Computed values

When MgVGe (space group P4/nmm) is calculated with r2SCAN, the ρλ along the worst axis is 238 ×10⁻¹⁶ Ω m². When MoCrIr6 (space group P-6m2) is calculated with r2SCAN, the ρλ along the worst axis is 10.6 ×10⁻¹⁶ Ω m² and the transport spin polarisation is 19 %.